Calculated properties

trigonal Rb2KNb3O9 in P3m1 was studied in SOGGA11-X, where its theoretical band gap Eg equals 5.80 eV. Within r²SCAN, a (001) slab of monoclinic Mg2La3In4 in C2/m (thickness t = 17.2 Å) is found to have a theoretical band gap Eg of 0.00 eV. The (001) surface of PdAg2 in I4/mmm (5.9 Å film) was studied in PBEsol+SOC, where its theoretical band gap Eg equals 0.00 eV. The (10-10) surface of Y2PdAs2 in P63mc (14.7 Å film) was studied in HSE06, where its theoretical band gap Eg equals 0.00 eV. Within HSE06, a (100) slab of tetragonal CaCu2As2 in P4/nmm (thickness t = 4.1 Å) is found to have a theoretical band gap Eg of 0.00 eV. A (10-10) slab of trigonal Ti2TaRu6Al3 in P-3m1 (thickness t = 7.4 Å) was studied in r²SCAN, where its theoretical band gap Eg equals 0.00 eV. Within PBEsol, a (001) slab of monoclinic Mn5Fe2 in C2/c (thickness t = 15.6 Å) (remark: doubtful) is found to have a theoretical band gap Eg of 0.00 eV. A (100) slab of tetragonal CuO in I4/m (thickness t = 6.8 Å) was studied in HSE06, where its theoretical band gap Eg equals 0.00 eV. The (100) surface of Hf3Si in I-4 (10.8 Å film) was studied in PBEsol, where its theoretical band gap Eg equals 0.00 eV. Within LDA, a (100) slab of monoclinic SrIn2I4 in C2/m (thickness t = 12.2 Å) is found to have a theoretical band gap Eg of 2.50 eV. monoclinic Pd2Ge2S4TeSe in Cm was studied in HSE06, where its theoretical band gap Eg equals 1.86 eV. The (001) surface of BaTiO3 in C2/m (18.1 Å film) was studied in HISS+SOC, where its theoretical band gap Eg equals 5.55 eV. Experiment gives bulk BaTiO3 (P4mm) a band gap of 3.3 eV.